Simulation summary

Cl4 Cu7 S3 [#8], (201̄) surface plane
functional: DFT-r2SCAN
surface energy σ: 0.16 J/m²

K3NaSr3Mn12Ga4As14Te2 [P-3m1]
functional: DFT-r2SCAN
net magnetization: 0.00 μB per atom

C1 Ga1 Sc3 [#221], (100) surface plane
functional: DFT-r2SCAN
surface energy σ: 1.58 J/m²

Ag2 O2 Zn1 [#15]
functional: strained cells' stresses (r²SCAN)
AMSET input longitudinal modulus: 88 GPa

Ce2 N2 Pb2 Se3 [#166], temperature: 600, bands: hse06, carriers: electrons, doping: 19
functional: r²SCAN's bands fitted to HSE06's (with spin-orbit coupling)
HSE06 band gap of the underlying bands, including spin–orbit coupling: 0.97 eV

Cu1 Gd1 La1 O6 Ti1 [#7]
functional: HSE06, on the structure from r²SCAN+U
electronic dielectric constant: 4.97

BaTe2O6 [Cmcm], (021) surface
functional: r²SCAN+rVV10
remark: may be polar
surface energy σ: 1.00 J/m²

La4 Pt1 Se3 [#65]
functional: r²SCAN+rVV10
formation energy per atom: -1.99 eV atom⁻¹